First-principles data

diamond cubic Si (space group Fd-3m), Ag on Si's site next to interstitial H, charge +1, spin 1/2, about C1 symmetry, nucleus: Si with 3 Si at 2.32 to 2.35 Å and 1 Ag at 2.52 Å, with the most spin
functional: hybrid DFT (HSE06)
remark: the isotropic part lacks core polarization
isotropic ²⁹Si hyperfine coupling a: -110 MHz
axial ²⁹Si hyperfine coupling b (A∥ = a + 2b): -40.2 MHz

4H-SiC (space group P6_3mc), silicon vacancy complexed with a carbon vacancy, 4H polytype, charge 0, spin 1, on the hexagonal site of Si and the quasi-cubic site of C, about Cs symmetry, nucleus: Si with 4 C at 1.83 to 1.91 Å, 1.83 Å from the atom with the most spin, mean of 2 alike, the 2nd highest in isotropic coupling's size of 3 such
functional: PBEsol on HSE06 geometries
remark: the ground state is unsure; the isotropic part lacks core polarization
isotropic ²⁹Si hyperfine coupling a: 9.23 MHz
axial ²⁹Si hyperfine coupling b (A∥ = a + 2b): 0.03 MHz